Computed values

When W at the C position (W_C) in 4H-silicon carbide (4H structure, orientationally averaged, 1×10²⁰ neutral defects per cm³, tungsten relaxed away from the hexagonal carbon site, resembling an interstitial-vacancy complex) is calculated with PBEsol (partly with r²SCAN force constants) + T-matrix and Boltzmann transport (remark: the same calculation in r2SCAN missed its lab check; from a small supercell, whose images affect the defect strongly), the lattice thermal conductivity at 300 K with defect scattering from the mass difference only is 127 W/m·K and the phonon thermal conductivity at 300 K with defect-induced force-constant changes but no mass difference is 199 W/m·K.
We ran r²SCAN + T-matrix and Boltzmann transport on W at the Hf position (W_Hf) in monoclinic hafnia (defects of charge +2 at 1×10²⁰ cm⁻³, no scattering by free electrons or holes, mean over crystal directions) (remark: this method missed its lab check on dopants that give free carriers; the change in the bonds probably reaches beyond the atoms calculated; the host's anharmonic force constants fit less well than usual) and found that its lattice thermal conductivity at 300 K with defect scattering from the mass difference only is 13.0 W/m·K.